First-principles data

r²SCAN run on orthorhombic TiGeSi2O8 [Immm], under biaxial strain of -0.8% in the (001) plane finished: static dielectric constant = 19